With transition-state theory on r2SCAN+rVV10, we obtain for the reaction [C6H13BO2]* + Ru(tmm)(CO)3 → [C6H13BO2]Ru(tmm)(CO)2* + CO (Ru(tmm)(CO)3 = tricarbonyl(trimethylenemethane)ruthenium) at a full inhibitor layer of pinacolborane (bound by HBpin → HBpin*; 2.2 per nm²) on clean (100) surface of TiN (A = 1.78 nm², P = 10 Pa) (remark: not checked against measurements; a structure isn't fully relaxed; from a constrained structure, not a true saddle; other bonds change too; the final products' energy is unknown; with estimated vibrations) a log10(r_net / s⁻¹) per site at 150 °C, competing reactions neglected of -43.4, a log10(r_net / s⁻¹) per site at 250 °C, competing reactions neglected of -35.6 and a log10(r_net / s⁻¹) per site at 350 °C, competing reactions neglected of -30.2. With transition-state theory on optB88-vdW//r2SCAN+rVV10, we obtain for the reaction Ru(EtCp)2 → C14H17Ru* + H* (by C-H scission; Ru(EtCp)2 = bis(ethylcyclopentadienyl)ruthenium) at a full inhibitor layer of butylsilane (bound by SiH3(nBu) → SiC4H10* + H2; 6.3 per nm²), less one molecule per cell, on clean (0001) facet of Ru (A = 1.57 nm², P = 10 Pa) (remark: not checked against measurements; from a constrained structure, not a true saddle; the final products' energy is unknown; the reference layer relaxed to a lower form; with estimated vibrations) a log10(r_net / s⁻¹) per site at 150 °C, competing reactions neglected of -46.9, a log10(r_net / s⁻¹) per site at 250 °C, competing reactions neglected of -38.3 and a log10(r_net / s⁻¹) per site at 350 °C, competing reactions neglected of -32.3. Calculations on the reaction O-[C8H11O2Si]* + MoO2Cl2 → O-MoOCl2(O[C8H11O2Si])* at a full inhibitor layer of trimethoxy(phenyl)silane (bound by SiPh(OMe)3 + H* → SiC8H11O2* + CH4O; 1.8 per nm²) on amorphous Al2O3 with 7.2 OH per nm² (1.11 nm² cell, gas at 10 Pa) with transition-state theory on rev-vdW-DF2//r2SCAN+rVV10 (remark: not checked against measurements; a higher saddle may lie on the way; an unconfirmed saddle; one patch of a glass that a learned potential made; the product can fall back, so it assumes a further step that takes 1 s; the slab has a lower form; with estimated vibrations) yield a log10(r_net / s⁻¹) per site at 250 °C, competing reactions neglected of -6.5, a log10(r_net / s⁻¹) per site at 400 °C, competing reactions neglected of -8.3 and a log10(r_net / s⁻¹) per site at 550 °C, competing reactions neglected of -9.4. With transition-state theory on HSE06-D3(BJ)//r2SCAN+rVV10, we obtain for the reaction O-H* + Hf(NMe2)4 → O-Hf(NMe2)3* + HNMe2 (Hf(NMe2)4 = tetrakis(dimethylamido)hafnium) at a full inhibitor layer of dichlorodimethylsilane (bound by SiMe2Cl2 + H* → SiC2H6Cl* + HCl; 3.3 per nm²) on amorphous HfO2 with 6.7 OH per nm² (1.19 nm² cell, gas at 10 Pa) (remark: not checked against measurements; a surface atom is drawn up, over an unknown barrier; one patch of a glass that a learned potential made; with estimated vibrations) a log10(r_net / s⁻¹) per site at 150 °C, competing reactions neglected of -27.6, a log10(r_net / s⁻¹) per site at 250 °C, competing reactions neglected of -23.4 and a log10(r_net / s⁻¹) per site at 350 °C, competing reactions neglected of -20.5. With transition-state theory on r2SCAN+rVV10, we obtain for the reaction [C7H7N]H* + Ru(EtCp)2 → [C7H7N]Ru(EtCp)* + EtCpH (Ru(EtCp)2 = bis(ethylcyclopentadienyl)ruthenium) at a full inhibitor layer of p-toluidine (bound by toluidine → C7H8N* + ½ H2; 4.0 per nm²), less one molecule per cell, on clean (111) facet of Cu (A = 1.48 nm², P = 10 Pa) (remark: not checked against measurements; a lower path may exist; a spectator ligand has slipped on or left its metal; with estimated vibrations) a log10(r_net / s⁻¹) per site at 150 °C, competing reactions neglected of -19.1, a log10(r_net / s⁻¹) per site at 250 °C, competing reactions neglected of -15.6 and a log10(r_net / s⁻¹) per site at 350 °C, competing reactions neglected of -13.1. Calculations on the reaction N-H* + Hf(NMe2)4 → N-Hf(NMe2)3* + HNMe2 (Hf(NMe2)4 = tetrakis(dimethylamido)hafnium) at a full inhibitor layer of phenol (bound by phenol → C6H5O* + H*; 1.7 per nm²), less one molecule per cell, on amorphous Si₃N₄ surface with 4.3 NH₂ nm⁻² and 4.3 NH nm⁻² (A = 1.16 nm², P = 10 Pa) with transition-state theory on r2SCAN+rVV10 (remark: not checked against measurements; its edge-sharing tetrahedra may be unusually reactive; one patch of a glass that a learned potential made; the slab has a lower form; with estimated vibrations) yield a log10(r_net / s⁻¹) per site at 150 °C, competing reactions neglected of 3.3, a log10(r_net / s⁻¹) per site at 250 °C, competing reactions neglected of 1.6 and a log10(r_net / s⁻¹) per site at 350 °C, competing reactions neglected of 0.4. With transition-state theory on HSE06-D3(BJ)//r2SCAN+rVV10, we obtain for the reaction Ru(dmbd)(CO)2* + H2 → RuH(CO)2(dmbd·H)* on amorphous MoO3 with 4.1 OH per nm² (a model of molybdenum's native oxide), carrying the product of Ru(dmbd)(CO)3 → Ru(dmbd)(CO)2* + CO (A = 1.46 nm², P = 10 Pa) (remark: not checked against measurements; from a constrained structure, not a true saddle; its electronic state is in doubt; one patch of a glass that a learned potential made; the precursor's own reaction is doubtful; the product can fall back, so it assumes a further step that takes 1 s; with estimated vibrations) a log10(r_net / s⁻¹) per site at 150 °C, competing reactions neglected of -10.0, a log10(r_net / s⁻¹) per site at 250 °C, competing reactions neglected of -10.1, a log10(r_net / s⁻¹) per site at 350 °C, competing reactions neglected of -10.2 and a log10(r_net / s⁻¹) per site at 450 °C, competing reactions neglected of -10.3. With transition-state theory on r2SCAN+rVV10, we obtain for the reaction Ru(PhEt)(Et-chd) → Ru(PhEt)* + Et-chd (Ru(PhEt)(Et-chd) = (1-ethyl-1,4-cyclohexadiene)(ethylbenzene)ruthenium) on amorphous SiO2 with 4.1 Si-CH3 per nm² (1.45 nm² cell, gas at 10 Pa) (remark: this method missed its lab check on sticking probabilities; a lower path may exist; an upper limit; from a constrained structure, not a true saddle; may include the release of crowding strain; one patch of a glass that a learned potential made; the slab may have a lower form; with estimated vibrations) a log10(r_net / s⁻¹) per site at 150 °C, competing reactions neglected of -31.6, a log10(r_net / s⁻¹) per site at 250 °C, competing reactions neglected of -26.3, a log10(r_net / s⁻¹) per site at 350 °C, competing reactions neglected of -22.7 and a log10(r_net / s⁻¹) per site at 450 °C, competing reactions neglected of -20.1. Calculations on the reaction O-[C3H9Si]* + Hf(NMe2)4 → O-Hf(NMe2)3* + [C3H9Si]NMe2 (Hf(NMe2)4 = tetrakis(dimethylamido)hafnium) at a full inhibitor layer of (dimethylamino)trimethylsilane (bound by SiMe3(NMe2) + H* → SiC3H9* + C2H7N; 2.5 per nm²) on amorphous Si₂N₂O slab bearing NH₂ (1.7 nm⁻²), OH (3.4 nm⁻²) and NH (3.4 nm⁻²) (A = 1.18 nm², P = 10 Pa) with transition-state theory on ωB97M-V//r2SCAN+rVV10 (remark: not checked against measurements; an unconfirmed saddle; its edge-sharing tetrahedra may be unusually reactive; one patch of a glass that a learned potential made; the slab has a lower form; with estimated vibrations) yield a log10(r_net / s⁻¹) per site at 150 °C, competing reactions neglected of -32.0, a log10(r_net / s⁻¹) per site at 250 °C, competing reactions neglected of -27.6 and a log10(r_net / s⁻¹) per site at 350 °C, competing reactions neglected of -24.6. Calculations on the reaction Mo(CO)6 → Mo(CO)5* + CO* at a full inhibitor layer of hexanethiol (bound by HexSH → C6H13S* + ½ H2; 5.9 per nm²) on clean (110) facet of Mo (A = 1.54 nm², P = 10 Pa) with transition-state theory on rev-vdW-DF2//r2SCAN+rVV10 (remark: not checked against measurements; a structure isn't fully relaxed; from a constrained structure, not a true saddle; the final products' energy is unknown; the inhibitors move aside, over an unknown barrier; the top may be a constrained point on the way into the layer; with estimated vibrations) yield a log10(r_net / s⁻¹) per site at 150 °C, competing reactions neglected of -61.7, a log10(r_net / s⁻¹) per site at 250 °C, competing reactions neglected of -50.0 and a log10(r_net / s⁻¹) per site at 350 °C, competing reactions neglected of -42.0. With transition-state theory on HSE06-D3(BJ)//r2SCAN+rVV10, we obtain for the reaction Ru(tmm)(CO)3 → Ru(tmm)(CO)2* + CO (Ru(tmm)(CO)3 = tricarbonyl(trimethylenemethane)ruthenium) at a full inhibitor layer of butanethiol (bound by BuSH + OH* → C4H9S* + H2O; 5.8 per nm²) on hydroxylated hexagonal La₂O₃(0001) slab with a surface OH concentration of 10.0 nm⁻² (A = 1.20 nm², P = 10 Pa) (remark: not checked against measurements; from a constrained structure, not a true saddle; the final products' energy is unknown; the slab has a lower form; the surface has many forms, and lower ones may exist; with estimated vibrations) a log10(r_net / s⁻¹) per site at 150 °C, competing reactions neglected of -96.7, a log10(r_net / s⁻¹) per site at 250 °C, competing reactions neglected of -78.5 and a log10(r_net / s⁻¹) per site at 350 °C, competing reactions neglected of -66.1. With transition-state theory on optB88-vdW//r2SCAN+rVV10, we obtain for the reaction AlEt3 → C6H14Al* + H* (by C-H scission; AlEt3 = triethylaluminium) at a full inhibitor layer of aniline (bound by aniline → C6H6N* + ½ H2; 2.7 per nm²) on clean (110) facet of W (A = 1.48 nm², P = 10 Pa) (remark: not checked against measurements; an unconfirmed saddle; assumes that the H is carried off; the inhibitors move aside, over an unknown barrier; with estimated vibrations) a log10(r_net / s⁻¹) per site at 150 °C, competing reactions neglected of -7.6, a log10(r_net / s⁻¹) per site at 250 °C, competing reactions neglected of -6.1 and a log10(r_net / s⁻¹) per site at 350 °C, competing reactions neglected of -5.6. With transition-state theory on optB88-vdW//r2SCAN+rVV10, we obtain for the reaction HfCl4 → HfCl3* + Cl* at a full inhibitor layer of aniline (bound by aniline → C6H6N* + ½ H2; 3.4 per nm²), less one molecule per cell, on bare WC(0001) with W termination (A = 0.88 nm², P = 10 Pa) (remark: not checked against measurements; from a constrained structure, not a true saddle; the layer has a lower form; with estimated vibrations) a log10(r_net / s⁻¹) per site at 150 °C, competing reactions neglected of 4.2, a log10(r_net / s⁻¹) per site at 250 °C, competing reactions neglected of 4.1 and a log10(r_net / s⁻¹) per site at 350 °C, competing reactions neglected of 3.8. With transition-state theory on rev-vdW-DF2//r2SCAN+rVV10, we obtain for the reaction Ge-H* + MoCl5 → Ge-Cl* + MoHCl4 on 2×1 reconstruction of the Si₀.₅Ge₀.₅ (100) surface terminated with one hydrogen per dimerized atom (A = 1.22 nm², P = 10 Pa) (remark: this method missed its lab check on sticking probabilities; one random arrangement of the alloy; with estimated vibrations) a log10(r_net / s⁻¹) per site at 150 °C, competing reactions neglected of 1.1, a log10(r_net / s⁻¹) per site at 250 °C, competing reactions neglected of 0.8, a log10(r_net / s⁻¹) per site at 350 °C, competing reactions neglected of 0.6 and a log10(r_net / s⁻¹) per site at 450 °C, competing reactions neglected of 0.5. With transition-state theory on r2SCAN+rVV10, we obtain for the reaction Hf(NMe2)4 → Hf(NMe2)3* + NMe2* (Hf(NMe2)4 = tetrakis(dimethylamido)hafnium) on clean (100) surface of TiC (A = 1.21 nm², P = 10 Pa) (remark: this method missed its lab check on sticking probabilities; crowded by its periodic images; the product can fall back, so it assumes a further step that takes 1 s) a log10(r_net / s⁻¹) per site at 150 °C, competing reactions neglected of -4.0, a log10(r_net / s⁻¹) per site at 250 °C, competing reactions neglected of -3.2, a log10(r_net / s⁻¹) per site at 350 °C, competing reactions neglected of -2.7 and a log10(r_net / s⁻¹) per site at 450 °C, competing reactions neglected of -4.3. With transition-state theory on optB88-vdW//r2SCAN+rVV10, we obtain for the reaction [C4H9O3P]H* + MoCl5 → [C4H9O3P]MoCl4* + HCl at a full inhibitor layer of butylphosphonic acid (bound by BuPO3H2 → PC4H10O3* + ½ H2; 5.4 per nm²) on clean (0001) facet of Co (A = 1.47 nm², P = 10 Pa) (remark: not checked against measurements; from a constrained structure, not a true saddle; the adsorbed precursor is ionized, so this holds only at about one per cell; the final products' energy is unknown; with estimated vibrations) a log10(r_net / s⁻¹) per site at 250 °C, competing reactions neglected of -43.1, a log10(r_net / s⁻¹) per site at 400 °C, competing reactions neglected of -33.7 and a log10(r_net / s⁻¹) per site at 550 °C, competing reactions neglected of -27.7. Calculations on the reaction O-H* + Ru(EtCp)2 → O-Ru(EtCp)* + EtCpH (Ru(EtCp)2 = bis(ethylcyclopentadienyl)ruthenium) at a full inhibitor layer of aniline (bound by aniline + OH* → C6H6N* + H2O; 4.3 per nm²), less one molecule per cell, on amorphous InGaZnO₄ film surface with an areal OH density of 6.9/nm² (A = 1.16 nm², P = 10 Pa) with transition-state theory on rev-vdW-DF2//r2SCAN+rVV10 (remark: not checked against measurements; a spectator ligand has slipped on or left its metal; an upper limit; assumes that the by-product leaves freely; crowded by its periodic images; from a constrained structure, not a true saddle; one patch of a glass that a learned potential made; the final products' energy is unknown; the slab has a lower form; with estimated vibrations) yield a log10(r_net / s⁻¹) per site at 150 °C, competing reactions neglected of -34.0, a log10(r_net / s⁻¹) per site at 250 °C, competing reactions neglected of -27.8 and a log10(r_net / s⁻¹) per site at 350 °C, competing reactions neglected of -23.6. With transition-state theory on r2SCAN+rVV10, we obtain for the reaction Ru(tmm)(CO)3 → C7H5O3Ru* + H* (by C-H scission; Ru(tmm)(CO)3 = tricarbonyl(trimethylenemethane)ruthenium) at a full inhibitor layer of 3-hexyne (bound by hexyne → C6H9* + ½ H2; 3.0 per nm²) on bare Pt(111) (1.67 nm² cell, gas at 10 Pa) (remark: not checked against measurements; an unconfirmed saddle; assumes that the H is carried off; with estimated vibrations) a log10(r_net / s⁻¹) per site at 150 °C, competing reactions neglected of -27.4, a log10(r_net / s⁻¹) per site at 250 °C, competing reactions neglected of -22.6 and a log10(r_net / s⁻¹) per site at 350 °C, competing reactions neglected of -19.2. With transition-state theory on optB88-vdW//r2SCAN+rVV10, we obtain for the reaction Mo(CO)5* + H2 → Mo(CO)5(H2) (which leaves the surface) on wurtzite CoO(0001) with 5.7 bridging OH per nm² (a model of cobalt's native oxide), carrying the product of Mo(CO)6 → Mo(CO)5* + CO (A = 1.40 nm², P = 10 Pa) (remark: not checked against measurements; this method nearly closes the oxide's gap) a log10(r_net / s⁻¹) per site at 150 °C, competing reactions neglected of -5.2, a log10(r_net / s⁻¹) per site at 250 °C, competing reactions neglected of -3.6, a log10(r_net / s⁻¹) per site at 350 °C, competing reactions neglected of -2.4 and a log10(r_net / s⁻¹) per site at 450 °C, competing reactions neglected of -1.6. With transition-state theory on HSE06-D3(BJ)//r2SCAN+rVV10, we obtain for the reaction Si-H* + MoCl5 → Si-Cl* + MoHCl4 at a full inhibitor layer of butanethiol (bound by BuSH + NH2* → C4H9S* + NH3; 3.4 per nm²) on Si(100)-(2×1) surface with one NH₂ and one H per dimer and all NH₂ groups aligned on one side of the row (A = 1.18 nm², P = 10 Pa) (remark: not checked against measurements; from a constrained structure, not a true saddle; its electronic state is in doubt; the true top may be higher; with estimated vibrations) a log10(r_net / s⁻¹) per site at 250 °C, competing reactions neglected of -0.7, a log10(r_net / s⁻¹) per site at 400 °C, competing reactions neglected of -1.0 and a log10(r_net / s⁻¹) per site at 550 °C, competing reactions neglected of -1.2.